Simulation summary

Q: What does r²SCAN give for N_O in a-InGaZnO4 (cooling rate 270 K/ps) (oxygen site, original nearest neighbors: Ga 1.82 Å, In 2.14 Å, In 2.32 Å) (remark: a learned potential made the glass; not checked against measurements, and a related check on crystals missed; one site in one model)?
A: The transition level (+/-) above E_v is 0.91 eV.

Task: estimate the PBEsol on HSE06 geometries result for an O vacancy (charge 0; 3.9 Å into the amorphous SiO2 from the interface; nearest its centre are Si at 1.2 Å, Si at 1.2 Å and O at 2.4 Å) in a stack of SiO2/Si(001) (remark: atoms' shifts narrowly missed their lab check; one small model of the interface).
Answer: defect-induced Si 2p core-level binding-energy shift without final-state effects, for an individual atom 3.5 Å from the defect centre 0.08 eV, defect-induced O 1s core-level binding-energy shift without final-state effects, for an individual atom 3.5 Å from the defect centre 0.04 eV, defect-induced O 1s core-level binding-energy shift without final-state effects, for an individual atom 3.6 Å from the defect centre -0.01 eV, defect-induced Si 2p core-level binding-energy shift without final-state effects, for an individual atom 3.7 Å from the defect centre -0.01 eV, defect-induced O 1s core-level binding-energy shift without final-state effects, for an individual atom 3.9 Å from the defect centre -0.12 eV and initial-state ΔBE(Si 2p) due to the defect (single atom, lower ΔBE of 2 site types 4.0 Å from defect center) -0.03 eV

Q: What does rev-vdW-DF2//r2SCAN+rVV10 give for the reaction Hf(NMe2)4 → C8H23HfN4* + H* (by C-H scission; Hf(NMe2)4 = tetrakis(dimethylamido)hafnium) at a full inhibitor layer of CF3COOH (bound by CF3COOH → C2O2F3* + ½ H2; 6.3 per nm²) on bare Ru(0001) (1.57 nm² cell) (remark: not checked against measurements; a higher saddle may lie on the way; other bonds change too; the inhibitors move aside, over an unknown barrier)?
A: The ΔE‡ relative to the separated reactants is 2.71 eV and the increase in TS energy caused by the inhibitor, relative to the uninhibited surface, each at its best site is 5.55 eV.

Q: What does r2SCAN on r2SCAN+rVV10 geometries give for the adsorbed product of the step O-H* + O-HfCl3* → (O)2HfCl2* + HCl (earlier: HfCl4 binds at O-H and loses Cl as HCl) on hydroxylated α-Al2O3(0001) (15.3 bridging OH/nm²) (coverage = 0.73/nm2) (remark: the product may have lower forms)?
A: The adsorbate-induced vacuum level shift relative to the adsorbate-free surface is 1.38 eV.

Q: What does RPBE//rev-vdW-DF2 give for the transformation of surface-bound Mo(NH)F5 into surface-bound Mo(HF)NF4 on the Mo/N-terminated (001) facet of β-phase Mo2N (remark: a lower path, on which other bonds change too, may exist)?
A: The forward activation barrier from the adsorbed reactant is 1.24 eV.

Task: estimate the PBEsol on HSE06 geometries result for interstitial titanium in 4H-SiC (4H polytype, charge +2, spin 1, about C3v symmetry, nucleus: Si with 4 C at 1.84 to 1.97 Å and 1 Ti at 2.52 Å, 2.52 Å from the atom with the most spin, mean of 3 alike) (remark: the isotropic part lacks core polarization).
Answer: Fermi-contact hyperfine coupling a for silicon-29 5.09 MHz and anisotropic part b of the silicon-29 hyperfine interaction (where A∥ = a + 2b) 0.29 MHz

Q: What does PBEsol on r2SCAN+rVV10 geometries give for a shorted MIM capacitor with a wurtzite AlN(0001) dielectric and Pt(111) electrodes (single-domain film of 12 cation layers, abrupt interfaces, fcc-Pt coherently strained to the film) (remark: the same calculation in r2SCAN+rVV10 missed its lab check; an electrode reconstructed; includes any change in the interface's bonding)?
A: The change in electron barrier height on polarisation reversal (pointing away from the electrode minus towards it) is 0.06 eV.

Task: estimate the r2SCAN + Landauer transport result for the hcp Ti(0001) / Si-terminated fluorite CoSi2(111) junction (listed from the bottom up, matched at 12:7 surface cells, strained by up to 1.1%, each crystal's close-packed rows turned from the last one's by 11°) (remark: this method missed its lab check on sharp joins of pure metals; an idealized interface; may not be converged).
Answer: RA of the spin-up channel alone 11.6 fΩ m² and spin-down RA product 6.61 fΩ m²

Task: estimate the RPBE on rescaled r2SCAN geometries result for an unsupported (111) film with a thickness of 3.07 nm, made of CoSi2 [No. 225] (30-atomic-layer slab, both surfaces Si-terminated, unrelaxed spacing of 0.77 Å to the subsurface Co layer, ordered H adlayer (8.2 atoms/nm²) on the top surface, T = 300 K, transport along [1-21]) (remark: not checked against measurements).
Answer: ballistic conductance per unit width for a Fermi level shift of -0.2 eV 29.6 G₀/nm, ballistic conductance per unit width for a Fermi level shift of -0.1 eV 28.2 G₀/nm, ballistic conductance per unit width for a Fermi level shift of +0.1 eV 26.8 G₀/nm and ballistic conductance per unit width for a Fermi level shift of +0.2 eV 25.5 G₀/nm

Task: estimate the LAK result for an O vacancy in a TaN(001)/amorphous HfO2/TaN(001) stack (in amorphous HfO2, 7.2 Å from the outermost electrode layer at interface 2, site with 3 Hf nearest neighbours, areal density 8.0×10¹³ cm⁻²) (remark: one site in one model; not checked against measurements).
Answer: E_form (E_F = electrode Fermi level, μ referenced to molecular O2) 5.97 eV, ΔE(O at this site → O interstitial inside the metal electrode), negative if downhill 4.86 eV, oxygen scavenging energy of this site, with the O filling an existing N vacancy of the electrode (negative = favorable) 4.57 eV and segregation energy of this site's O to the nearer interface (negative = segregation favored) 2.26 eV

Q: What does scalar-relativistic r2SCAN give for a free pair of neutral lithium and vanadium atoms (projectile: V, target: Li at rest, energy: lab frame, scattering: classical, potential: repulsive part, state: lowest found) (remark: not checked against measurements)?
A: The nuclear stopping cross section at 834 eV is 274 eV Å², the nuclear stopping cross section at 2502 eV is 393 eV Å², the nuclear stopping cross section at 8340 eV is 520 eV Å² and the nuclear stopping cross section at 25021 eV is 560 eV Å².

Q: What does HSE give for silicon substituting for hafnium complexed with interstitial nitrogen in m-HfO2 (charge state 0, total spin 1/2, approximate point group C1) (remark: this charge is never the stable one)?
A: The net spin magnetization summed over all Hf sites is 0.02 electrons, the net spin magnetization summed over all N sites is 0.72 electrons, the net spin magnetization summed over all O sites is 0.26 electrons and the net spin magnetization summed over all Si sites is 0.00 electrons.

Q: What does rev-vdW-DF2//r2SCAN+rVV10 give for the ligand transfer F* + SiCl4 → Cl* + SiFCl3, which hands Cl to a top Si atom (originally bonded to 3 O and 1 F) on α-cristobalite SiO2(101) at a surface fluorine density of 4.9 nm⁻² (lateral cell area of 1.63 nm²) (remark: r2SCAN+rVV10 missed its lab check on barriers)?
A: The intrinsic barrier from the adsorbed state is 2.03 eV, the saddle-point energy relative to the separated reactants is 1.74 eV, the barrier for the reverse step, starting from the adsorbed products is 2.05 eV and the effective activation energy E_a,eff (largest uphill climb from any state to a later one, desorption included) is 2.03 eV.

Q: What does RPA@PBEsol//r2SCAN+rVV10 give for InMe3 adsorbed on Si(100)-(2×1), with one OH and one H on each dimer, and every OH on the same side of the row (not dissociated, surface concentration 0.85E14 cm-2) (remark: not checked against measurements)?
A: The E_slab+ads − E_slab − E_ads,free is -0.72 eV.

Task: estimate the LDA on r2SCAN+rVV10 geometries result for a free-standing (011) film of 5 cation layers cut from polar orthorhombic (Pca21) Hf0.5Zr0.5O2 (polar axis c, Hf and Zr in alternate planes, bare) (remark: not checked against measurements).
Answer: total energy of the corresponding bulk phase relative to the bulk m-phase (P21/c) 43.3 meV per cation

Q: What does PBE0-D3(BJ)//ωB97X-D3(BJ) give for the gas-phase ion-pair formation e⁻ + SiPhCl3 → SiCl3⁻ + Ph⁺ + e⁻ (remark: not checked against measurements)?
A: The thermochemical threshold at 0 K is 9.67 eV.